Compound, System, Theory, Remark, Binding energy E_b of the zirconium 3d5/2 level with respect to the vacuum level of the surface without adsorbates (calibrated to one measured line) [eV]
bare monoclinic ZrO2(-111), "surface Zr atom (bonded to 6 O, and to C of the adsorbate; 1.1 Å below the adsorbate-free surface's top heavy atom) beside intact adsorbed CO, coverage 0.75 per nm²", HSE06 ΔSCF on r2SCAN+rVV10 geometries, "its lab check passed, but had no case like this; its calibration, in a metal, may not carry over; less sure for a transition metal in a compound", 186.97